{"compound": "ordered Ba₀.₂₅Sr₀.₇₅O", "space_group": "Pm3̄m", "method": "GGA-PBEsol", "maximum phonon frequency at Γ (simulation cell) [cm^-1]": 291.7, "BaO–SrO mixing energy (Fm3̄m endmembers as reference) [meV per atom]": 38.09}